Calculated properties

Formula	Space group	Case	Theory	Remark	Result
Y3Al5O12 garnet	-	Zr replacing Y, 1 in every 12 substituted	TM	-	net spin moment of the cell 1 μB; largest spin moment on one atom 0.544 μB
Cs2CuAuCl6	I4/mmm	Se substituting for Cl (next to 1 Au), 1 in 18	GGA-PBEsol	-	net spin moment of the cell 1 μB; largest spin moment on one atom 0.496 μB
KAuH3	I4/mmm	Sr substituting for K, 1 in 8	GGA-PBEsol	doubtful	net spin moment of the cell 0.282 μB; largest spin moment on one atom 0.012 μB
AgCNS	Pnnm, orthorhombic	Hg replacing Ag, 1 in every 8 substituted	GGA-PBEsol	doubtful: the moment doesn't fit the electron count, so bands are partly filled on this k-mesh	net spin moment of the cell 0.778 μB; largest spin moment on one atom 0.168 μB
KCs3Cl4	Cmmm, orthorhombic	neutral vacant Cs site (site 2 of 2), periodic cell with 32 atoms	TASK	-	net spin moment of the cell 1 μB; largest spin moment on one atom 0.092 μB
Cu2LaMg6	P4/mmm, tetragonal	Mn replacing Cu, Mn doping level: 12.5%	GGA-PBEsol	-	net spin moment of the cell 2.893 μB; largest spin moment on one atom 3.330 μB
Cd8Se5Te3	P3m1, trigonal	neutral vacant Cd site (site 2 of 8), periodic cell with 48 atoms	GGA-PBEsol	doubtful	net spin moment of the cell 0.261 μB; largest spin moment on one atom 0.060 μB
RhSrKH6	F-43m, cubic	Pt replacing Rh, 1 in every 8 substituted	HSE	doubtful	net spin moment of the cell 0.250 μB; largest spin moment on one atom 0.027 μB
Ca4IrO6	R-3c	Ba substituting for Ca (6-fold site), 1 in 16	GGA-PBEsol	-	net spin moment of the cell 4 μB; largest spin moment on one atom 0.439 μB
MoWSTe3	Cm, monoclinic	vanadium replacing W, 1 in every 4 substituted	HSE	doubtful	net spin moment of the cell 1 μB; largest spin moment on one atom 0.922 μB
CdZn3Sn2O8	R-3m	neutral Cd-on-Sn antisite, 28-atom cell	r²SCAN+D3(BJ)	-	net spin moment of the cell 2 μB; largest spin moment on one atom 0.396 μB
Ga2AlP3	P-4m2	neutral Ga vacancy (site 2 of 3), 48-atom cell	LDA	doubtful	net spin moment of the cell 0.000 μB; largest spin moment on one atom 0.000 μB
CdBaS2	Pnma, orthorhombic	neutral vacant Cd site, periodic cell with 32 atoms	BLYP	doubtful: the moment doesn't fit the electron count, so bands are partly filled on this k-mesh	net spin moment of the cell 0.949 μB; largest spin moment on one atom 0.102 μB
MoMgF5	C2/c, monoclinic	Sc replacing Mg, 1 in every 4 substituted	r²SCAN	not the ground state	net spin moment of the cell 11 μB; largest spin moment on one atom 1.802 μB
Mn3Rb2O4	P-1, triclinic	Al replacing Mn (site 2 of 2), 1 in every 12 substituted	GGA-PBEsol	not the ground state	net spin moment of the cell 54 μB; largest spin moment on one atom 4.026 μB
SnPb3S4	Amm2, orthorhombic	neutral S-on-Pb antisite (site 1 of 2), periodic cell with 24 atoms	revTPSS	-	net spin moment of the cell 1.999 μB; largest spin moment on one atom 0.566 μB
ZnRbI3	C2/m, monoclinic	neutral I interstitial, periodic cell with 30 atoms	r²SCAN+D3(BJ)	-	net spin moment of the cell 1 μB; largest spin moment on one atom 0.508 μB
CrOF3 (chromium oxytrifluoride)	P4_1, tetragonal	neutral vacant F site (site 2 of 3), periodic cell with 40 atoms	r²SCAN	-	net spin moment of the cell 9 μB
davemaoite (monocalcium silicate)	Pm-3m, cubic	Gd replacing Ca, 1 in every 8 substituted	r²SCAN	doubtful	net spin moment of the cell 6.667 μB; largest spin moment on one atom 6.582 μB
BiMnNa	P4/nmm, tetragonal	neutral vacant Bi site, periodic cell with 24 atoms	r²SCAN	doubtful	net spin moment of the cell 0.333 μB; largest spin moment on one atom 4.095 μB
TaAlPb2O6	R-3, rhombohedral	Si replacing Al, 1 in every 4 substituted	GGA-PBEsol	doubtful: the moment doesn't fit the electron count, so bands are partly filled on this k-mesh	net spin moment of the cell 0.777 μB; largest spin moment on one atom 0.059 μB
BaMgBiF	P4/nmm	S substituting for F, 1 in 8	HSE	doubtful	net spin moment of the cell 1 μB
IrSr4O6	R-3c, rhombohedral	As replacing O, 1 in every 24 substituted	PBE0	-	net spin moment of the cell 3 μB; largest spin moment on one atom 0.567 μB
ZnHgMgS3	P3m1, trigonal	Ag replacing Hg (site 2 of 2), 1 in every 6 substituted	r²SCAN	doubtful: the moment doesn't fit the electron count, so bands are partly filled on this k-mesh	net spin moment of the cell 0.555 μB; largest spin moment on one atom 0.089 μB